{"formula": "amorphous Si3N4 with 4.3 NH2 and 4.3 NH per nm²", "case": "reaction N-H* + TiBr4 → N-TiBr3* + HBr, 1.16 nm² cell, gas at 10 Pa", "xc": "transition-state theory on rev-vdW-DF2//r2SCAN+rVV10", "remark": "this method missed its lab check on sticking probabilities; includes a surface proton's move; its edge-sharing tetrahedra may be unusually reactive; one patch of a glass that a learned potential made; the saddle may be that of another motion; the slab has a lower form", "Arrhenius activation energy of the reaction from the adsorbed state (250 °C) [eV]": 1.00, "log10 of the rate constant of the reaction from the adsorbed state in s⁻¹ (250 °C)": 3.5}
{"formula": "clean ruthenium (0001) surface", "case": "reaction Ru(PhEt)(Et-chd) → Ru(PhEt)* + Et-chd* (Ru(PhEt)(Et-chd) = (1-ethyl-1,4-cyclohexadiene)(ethylbenzene)ruthenium) at a full inhibitor layer of trimethoxy(propyl)silane (bound by Si(nPr)(OMe)3 → SiC6H15O3* + ½ H2; 1.9 per nm²), in-plane cell area 1.57 nm², pressure of the gas 10 Pa", "xc": "transition-state theory on r2SCAN+rVV10", "remark": "not checked against measurements; a higher saddle may lie on the way; from a constrained structure, not a true saddle; the inhibitors move aside, over an unknown barrier; with estimated vibrations", "Arrhenius activation energy of the reaction from the adsorbed state (250 °C) [eV]": 2.62, "log10 of the prefactor of the reaction from the adsorbed state in s⁻¹ (250 °C)": 15.0, "log10 of the rate constant of the reaction from the adsorbed state in s⁻¹ (250 °C)": -10.3, "log10 of the forward rate per site in s⁻¹, ignoring the reverse reaction (250 °C)": -18.1}